Formula; Space group; Case; Functional; Remark; Result
ordered NbW₀.₅Mo₀.₅Se₄; #156; neutral Se-site vacancy (site 4 of 8), 36-atom simulation cell; r2SCAN+rVV10; -; DOS within ~0.4 eV of E_F 0.406 states/eV per atom
ZrRh; #63; -; optPBE-vdW; -; enthalpy of formation -0.84 eV/atom
RhSbO₄; #14; (0 1 0) face, film thickness 6.9 Å; BLYP; doubtful: the gap is so narrow that the bands may be crossed or inverted; computed bandgap energy 0.11 eV
Pd₃Pb₂Se₂; #166; Sn substituting for Pb (6-fold site), 1 out of 8; rev-vdW-DF2; -; DOS within ~0.4 eV of E_F 0.386 states/eV per atom
NdSBr; #14; -; TM; -; magnetic moment 1.00 μB/atom
AgMnO2; C2/m; (100) surface, 10.7 Å film; TM; not the ground state; electron affinity χ 4.16 eV
RhPt₂Zn; #139; (1 0 0) face, film thickness 7.7 Å; HSEsol; -; "DOS within ~0.2 eV of E_F 0.455 states/eV per atom; spin polarisation near the Fermi level -8.18 %; max. atomic spin moment m_s 0.707 Bohr magnetons"
GdPd₂O₄; #88; neutral B interstitial, 28-atom simulation cell; HSE06; doubtful: the cells may be in different spin or electronic states, so their differences needn't come from the stated change; total magnetization of the cell 28.99 Bohr magnetons